{"compound": "the aqueous oxidation of the Si-Si bond of Si(OH)3-Si(SiH3)(GeH3)2 (a cluster model of SiGe) by peracetic acid", "system": "3 further explicit waters, etchant at 1 mol/L, multistep oxidation", "method": "ωB97M-V/SMD//B3LYP-D4", "remark": "this method missed its lab check; in ωB97M-V/SMD it lies below a neighboring minimum, so is no barrier from that side", "Gibbs energy of the second transition state relative to the separated reactants (H transfer, 25 °C) [kJ/mol]": 55.3}
{"compound": "beta-Ga2O3", "space_group": "C2/m", "system": "In on Ga's site next to a vacancy of Ga, charge -1, spin 1, on the Ga site with 4 O at a mean 1.84 Å and the Ga site with 6 O at a mean 2.00 Å, about Cs symmetry, nucleus: In with 6 O at 2.08 to 2.23 Å, part of the defect, 3.51 Å from the atom with the most spin", "method": "r²SCAN on HSE06 geometries", "quadrupole coupling eQVzz/h of ¹¹⁵In [MHz]": 128, "net spin on the atom (in its Voronoi cell) [electrons]": 0.000}